formula & space group & functional & result \\
\hline
LiCuTi2O3 & P4/mmm & DFT (r2SCAN) & E_f -2.2 eV per atom \\
SrZrSe2 & P4/mmm & DFT (PBEsol) & E_f -1.4 eV per atom \\
Li2Sc3O5 & C2/m & DFT (PBEsol) & computed E_gap 0.0 eV \\
HfCdBi & P4/nmm & linear response in PBEsol & λ_e-ph 0.20 \\